When Mo Σ5 (001) twist GB (bcc) with S (Γ = 1/0.99 atoms/nm²) is calculated with r²SCAN (remark: not checked against measurements), the free-surface segregation energy, ΔE_seg^FS, relative to substitutional solute in bulk Mo, for the lowest-energy site on either fracture surface (negative = segregation favored) is -5.01 eV.